DFT results

r²SCAN predicts that a F interstitial defect neighboring Nb replacing Hf in monoclinic HfO<sub>2</sub> (in its lowest form at each charge) (remark: not checked against measurements) has a relaxation volume ΔV<sub>rel</sub> of the 0 charge state of 0.2 Å^3, a slope of the defect formation energy versus biaxial strain in the (001) plane (tensile positive) for charge state 0 of 86 meV/% and a slope of defect formation energy vs. axial tensile strain, uniaxial stress in the [100] direction, q = 0 of 38 meV/%.
r2SCAN+rVV10 gives atomic N adsorbed on α-quartz SiO2(10-10) with 7.6 vicinal silanols per nm² (coverage 0.76 per nm²) (remark: at best metastable, as a reacted form is lower in r2SCAN+rVV10; a bond of the surface opens) a surface preparation energy (distortion to the adsorption geometry) of 4.08 eV, an interaction energy of the deformed adsorbate and surface of -4.35 eV, a change in nonlocal dispersion energy on adsorption of -0.12 eV, a ΔE<sub>ZPE</sub> on adsorption of 0.11 eV and a highest harmonic ν̃ of the adsorbate of 1082 cm^-1.
optB88-vdW//rev-vdW-DF2 gives the bond-breaking step HCHO* → HCO* + hydrogen adatom on molybdenum (110) with a preadsorbed PF<sub>3</sub> density of 3.6 nm⁻² (1.12 nm² cell) (remark: the same calculation in rev-vdW-DF2 missed its lab check on clean surfaces' barriers; any barrier to entering the layer is left out) an E<sub>a</sub>,app (from the gas-phase reactant) of -1.99 eV.
HSE predicts that an O vacancy neighboring Sr replacing Hf in HfZrO<sub>4</sub> in Pc, #7 (polar orthorhombic phase, Hf and Zr in alternate (001) planes, charge +1, spin 1/2, on the O site with 2 Hf and 1 Zr at a mean 2.11 Å, about C1 symmetry, nucleus: O with 1 Hf at 2.11 Å, 2 Zr at 2.17 to 2.18 Å and 1 Sr at 2.72 Å, 2.67 Å from the atom with the most spin) (remark: this charge is never the stable one) has a smallest-magnitude principal value of the ¹⁷O hyperfine tensor of -1.84 MHz, an oxygen-17 hyperfine interaction tensor eigenvalue with the middle absolute value of -2.02 MHz, a ¹⁷O HFC principal value A<sub>ii</sub> (greatest in magnitude) of -11.6 MHz and an A<sub>iso</sub>^core(¹⁷O) of 2.52 MHz.
r2SCAN on r2SCAN+rVV10 geometries gives intact adsorbed Hf(MeCp)2Me(OMe) on (-111)-oriented monoclinic ZrO<sub>2</sub> after surface hydroxylation (4.5 × 10¹⁴ OH/cm² in bridging sites) (coverage 0.75 per nm²) a ΔE<sub>vac</sub> (adsorbate-covered minus adsorbate-free surface) of -0.43 eV.
HSE06-D3(BJ)//r2SCAN+rVV10 gives the reaction NH2* + H2O2 → OOH* + NH3 (surface group's replacement) on amorphous Si3N4 with 4.3 NH2 and 4.3 NH per nm² (1.16 nm² cell) (remark: not checked against measurements; its edge-sharing tetrahedra may be unusually reactive; one patch of a glass that a learned potential made) an activation energy, taken as the largest minimum-to-saddle rise of 1.27 eV, an energy of the transition state with respect to the infinitely separated reactants of 0.29 eV and a reverse activation energy (largest rise from a minimum to a saddle point) of 0.97 eV.